Calculated properties

Calculations on an In atom (neighbours O at 2.05, 2.06, 2.13 and 2.39 Å; H at 1.91 Å; nearest metal Zn at 3.17 Å; 1.86 Å from the defect) at an O vacancy holding one H (charge +1; as H on metal; the missing O was bonded to 3 In and 1 Ga; nearest metals In at 1.9 Å, In at 2.1 Å, Ga at 2.4 Å, In at 2.4 Å and Ga at 3.3 Å) in InGaZnO4 (amorphous) with r²SCAN (remark: not checked against measurements; a learned potential made the glass; includes a lasting rearrangement of the glass; without the cell's charged background, about 0.2 eV higher per unit of positive charge; with the core hole its sign may differ) yield an In 1s BE shift (initial state only) vs. mean In BE of the defect-free film of 0.45 eV and an In 1s binding energy shift without final-state effects, relative to the same atom in the absence of the defect of 0.56 eV.